At the rev-vdW-DF2 level, SiH3 adsorbed on Ru/Si-terminated CsCl-type RuSi(110) precovered with 8.2 CH3 per nm² (supercell area of 0.97 nm²) (remark: the surface itself rearranges; the layer rearranges into a higher form than its reference, and a lower one may exist) shows a shortest bond from adsorbate Si to surface Ru of 2.39 Å, a shortest bond from adsorbate Si to surface Si of 2.90 Å, a shortest bond from adsorbate H to surface Ru of 1.70 Å and a longest Si-H bond length within the adsorbate of 1.71 Å.